First-principles data

Mn4SeTe3 [P4mm] (+0.5% biaxial strain in the (001) plane) was studied in LDA, where its net magnetic moment μ equals 0.0 μ_B/atom.
BaO2SV [Pmm2] (spins alternating (001) planes) was studied in PBEsol, where its net magnetic moment μ equals 0.0 μ_B/atom.
Within PBE, CuO3Zn2 [P3m1] (P3m1 order with 17% unlike pairs) is found to have a net magnetic moment μ of 0.1 μ_B/atom.
FeO [I-4m2] (at 4.5 GPa) was studied in LDA, where its net magnetic moment μ equals 0.0 μ_B/atom.
Within rev-vdW-DF2, VNiSi [F-43m] is found to have a net magnetic moment μ of 0.3 μ_B/atom.
HfO6Pb2Ru [Fm-3m] (+2.25% uniaxial strain along [110]) was studied in PBE, where its net magnetic moment μ equals 0.2 μ_B/atom.
Co6MnPt [P4/mmm] was studied in revPBE (remark: not the ground state), where its net magnetic moment μ equals 1.4 μ_B/atom.
manganous sulfide [F-43m] (at 2 GPa) was studied in PBEsol, where its net magnetic moment μ equals 2.1 μ_B/atom.